{"formula": "ordered Ga1.5Al0.5O3", "sg": "R-3", "case": "Si_Al", "xc": "HSE06", "remark": "further charges may be stable", "charge-state transition level (+/0) referenced to the VBM [eV]": 5.27, "charge-state transition level (+/0) under the CBM [eV]": 0.02}
{"formula": "KO3P", "sg": "P21/c", "case": "N_O, Wyckoff 4e, x = 0.16, y = 0.04, z = 0.14", "xc": "r2SCAN with HSE06 band edges", "charge-state transition level (+/0) referenced to the VBM [eV]": 0.42, "charge-state transition level (+/0) under the CBM [eV]": 6.62, "charge-state transition level (0/-) referenced to the VBM [eV]": 2.84, "charge-state transition level (0/-) under the CBM [eV]": 4.20}
{"formula": "ScInO3", "sg": "R-3", "case": "N on O's site", "xc": "r2SCAN with HSE06 band edges", "remark": "further charges may be stable", "charge-state transition level (3+/0) referenced to the VBM [eV]": 1.52, "charge-state transition level (3+/0) under the CBM [eV]": 3.35, "charge-state transition level (0/-) referenced to the VBM [eV]": 2.33, "charge-state transition level (0/-) under the CBM [eV]": 2.55}
{"formula": "Tl3BSe3", "sg": "P21/m", "case": "Se on Tl's site, site 4f at 0.27 0.56 0.67", "xc": "r2SCAN+rVV10 with HSE06 band edges", "remark": "further charges may be stable", "charge-state transition level (+/0) referenced to the VBM [eV]": 1.23, "charge-state transition level (+/0) under the CBM [eV]": 0.01}
{"formula": "ordered CuAlTe1.5S0.5", "sg": "C2", "case": "Co_Cu", "xc": "r2SCAN+rVV10 with HSE06 band edges", "remark": "further charges may be stable", "charge-state transition level (+/0) referenced to the VBM [eV]": 0.61, "charge-state transition level (+/0) under the CBM [eV]": 1.45}
{"formula": "Cu2GeHgS3Se", "sg": "Cm", "case": "F_S, 4b position, fractional coordinates 0.35, 0.28, 0.22", "xc": "HSE06", "charge-state transition level (+/0) referenced to the VBM [eV]": 0.94, "charge-state transition level (+/0) under the CBM [eV]": 0.00}
{"formula": "GeSc2Te4", "sg": "C2/m", "case": "H_i", "xc": "HSE06", "charge-state transition level (+/-) referenced to the VBM [eV]": 0.32, "charge-state transition level (+/-) under the CBM [eV]": 0.48}
{"formula": "ordered Cd0.5Zn0.5S", "sg": "Pna21", "case": "Li_Zn", "xc": "DD-RSH-CAM", "remark": "further charges may be stable", "charge-state transition level (2+/+) referenced to the VBM [eV]": 0.21, "charge-state transition level (2+/+) under the CBM [eV]": 3.12, "charge-state transition level (+/-) referenced to the VBM [eV]": 0.56, "charge-state transition level (+/-) under the CBM [eV]": 2.77}
{"formula": "ordered BeSnAs1.5P0.5", "sg": "C2", "case": "C_P", "xc": "HSE06", "charge-state transition level (0/-) referenced to the VBM [eV]": 0.03, "charge-state transition level (0/-) under the CBM [eV]": 1.33}
{"formula": "YOF", "sg": "Pnma", "case": "O vacancy", "xc": "r2SCAN with HSE06 band edges", "charge-state transition level (2+/+) referenced to the VBM [eV]": 3.61, "charge-state transition level (2+/+) under the CBM [eV]": 3.04, "charge-state transition level (+/0) referenced to the VBM [eV]": 4.40, "charge-state transition level (+/0) under the CBM [eV]": 2.25, "charge-state transition level (0/-) referenced to the VBM [eV]": 5.98, "charge-state transition level (0/-) under the CBM [eV]": 0.67}
{"formula": "Cs2PtC2 (cesium platinum carbide)", "sg": "P-3m1", "case": "B_C", "xc": "HSE06", "remark": "further charges may be stable", "charge-state transition level (0/-) referenced to the VBM [eV]": 0.91, "charge-state transition level (0/-) under the CBM [eV]": 1.02}
{"formula": "ordered AgIn0.5Ga0.5Te2", "sg": "I-4", "case": "Mg_Ga", "xc": "r2SCAN+rVV10 with HSE06 band edges", "charge-state transition level (0/-) referenced to the VBM [eV]": 0.04, "charge-state transition level (0/-) under the CBM [eV]": 1.09}
{"formula": "Y6MoO12 (yttrium molybdenum oxide)", "sg": "R-3", "case": "V_Y", "xc": "HSE06", "charge-state transition level (2+/+) referenced to the VBM [eV]": 1.19, "charge-state transition level (2+/+) under the CBM [eV]": 2.67, "charge-state transition level (+/3-) referenced to the VBM [eV]": 1.73, "charge-state transition level (+/3-) under the CBM [eV]": 2.12}
{"formula": "NASICON NaO12P3Sn2", "sg": "R-3c", "case": "O_i", "xc": "HSE06", "charge-state transition level (+/0) referenced to the VBM [eV]": 1.27, "charge-state transition level (+/0) under the CBM [eV]": 4.09, "charge-state transition level (0/2-) referenced to the VBM [eV]": 3.62, "charge-state transition level (0/2-) under the CBM [eV]": 1.74}
{"formula": "AsS", "sg": "Pbcn", "case": "P on S's site, site 8d at 0.12 0.07 0.67", "xc": "r2SCAN+rVV10 with HSE06 band edges", "remark": "further charges may be stable", "charge-state transition level (+/-) referenced to the VBM [eV]": 0.11, "charge-state transition level (+/-) under the CBM [eV]": 1.10}
{"formula": "IrP2", "sg": "P21/c", "case": "Se on P's site, site 4e at 0.34 0.62 0.13", "xc": "HSE06", "remark": "further charges may be stable", "charge-state transition level (+/0) referenced to the VBM [eV]": 1.14, "charge-state transition level (+/0) under the CBM [eV]": 0.03}
{"formula": "ordered Ga0.875Al0.125P", "sg": "F-43m", "case": "O_P, Wyckoff 16e, x = 0.38, y = 0.38, z = 0.38", "xc": "HSE06", "charge-state transition level (+/0) referenced to the VBM [eV]": 1.25, "charge-state transition level (+/0) under the CBM [eV]": 1.02, "charge-state transition level (0/-) referenced to the VBM [eV]": 1.53, "charge-state transition level (0/-) under the CBM [eV]": 0.74}
{"formula": "O6SbScTi", "sg": "P-31c", "case": "Cr_Sc", "xc": "HSE06", "charge-state transition level (3+/2+) referenced to the VBM [eV]": 0.28, "charge-state transition level (3+/2+) under the CBM [eV]": 4.16, "charge-state transition level (2+/+) referenced to the VBM [eV]": 0.44, "charge-state transition level (2+/+) under the CBM [eV]": 4.00, "charge-state transition level (+/0) referenced to the VBM [eV]": 0.90, "charge-state transition level (+/0) under the CBM [eV]": 3.54}
{"formula": "orthorhombic Ge3Ru2", "case": "B_Ge, Wyckoff 8d, x = 0.17, y = 0.07, z = 0.59", "xc": "r2SCAN with HSE06 band edges", "charge-state transition level (0/-) referenced to the VBM [eV]": 0.00, "charge-state transition level (0/-) under the CBM [eV]": 0.87}
{"formula": "α-Al2O3", "case": "(Cl_O + F_O) complex", "xc": "r²SCAN", "charge-state transition level (2+/0) referenced to the VBM [eV]": 6.03, "charge-state transition level (0/2-) referenced to the VBM [eV]": 6.87}
{"formula": "ordered Ba0.5Ca0.5Te2", "sg": "P4/nbm", "case": "H_i", "xc": "DD-RSH-CAM", "charge-state transition level (+/-) referenced to the VBM [eV]": 0.26, "charge-state transition level (+/-) under the CBM [eV]": 0.71}
{"formula": "Na2AuSb (sodium gold antimonide)", "sg": "Cmcm", "case": "Te_Sb", "xc": "r2SCAN+rVV10 with HSE06 band edges", "remark": "further charges may be stable", "charge-state transition level (+/0) referenced to the VBM [eV]": 0.66, "charge-state transition level (+/0) under the CBM [eV]": 0.01}
{"formula": "hexagonal CdSe", "case": "Se_i", "xc": "r2SCAN+rVV10 with HSE06 band edges", "charge-state transition level (+/0) referenced to the VBM [eV]": 0.45, "charge-state transition level (+/0) under the CBM [eV]": 1.14}
{"formula": "B2F2O3Sn", "sg": "P31m", "case": "F_i", "xc": "r2SCAN+rVV10 with HSE06 band edges", "charge-state transition level (+/-) referenced to the VBM [eV]": 2.00, "charge-state transition level (+/-) under the CBM [eV]": 3.80}
{"formula": "ordered CdTe0.875Se0.125", "sg": "F-43m", "case": "Li_Cd, Wyckoff 16e, x = 0.62, y = 0.62, z = 0.62", "xc": "HSE06", "charge-state transition level (0/-) referenced to the VBM [eV]": 0.08, "charge-state transition level (0/-) under the CBM [eV]": 1.32}
{"formula": "Sb2Te3", "sg": "C2/m", "case": "Sb_Te, on the 4i (0.43, 0, 0.14) site", "xc": "DD-RSH-CAM", "remark": "further charges may be stable", "charge-state transition level (+/-) referenced to the VBM [eV]": 0.35, "charge-state transition level (+/-) under the CBM [eV]": 0.04}
{"formula": "LaOPZn", "sg": "P4/nmm", "case": "S_P", "xc": "HSE06", "charge-state transition level (+/0) referenced to the VBM [eV]": 1.43, "charge-state transition level (+/0) under the CBM [eV]": 0.00}
{"formula": "beta-OPb", "case": "Tl_Pb", "xc": "DD-RSH-CAM", "remark": "further charges may be stable", "charge-state transition level (+/-) referenced to the VBM [eV]": 1.33, "charge-state transition level (+/-) under the CBM [eV]": 2.05}
{"formula": "As4Cd2Si", "sg": "Pnma", "case": "O_As, direct coordinates 0.1 0.25 0.96, Wyckoff symbol 4c", "xc": "r2SCAN with HSE06 band edges", "charge-state transition level (+/-) referenced to the VBM [eV]": 0.20, "charge-state transition level (+/-) under the CBM [eV]": 0.57}
{"formula": "Cu3NbS2Se2", "sg": "Cmm2", "case": "W_Nb", "xc": "HSE06", "remark": "further charges may be stable", "charge-state transition level (+/0) referenced to the VBM [eV]": 1.50, "charge-state transition level (+/0) under the CBM [eV]": 0.82}
{"formula": "cubic O3Y2", "sg": "Ia-3", "case": "(Si_Y + V_O) complex", "xc": "HSE06", "charge-state transition level (-/3-) referenced to the VBM [eV]": 5.11, "charge-state transition level (-/3-) under the CBM [eV]": 0.55}
{"formula": "ordered CdTe0.5Se0.5", "sg": "P-4m2", "case": "F_Se", "xc": "HSE06", "charge-state transition level (+/0) referenced to the VBM [eV]": 1.34, "charge-state transition level (+/0) under the CBM [eV]": 0.01}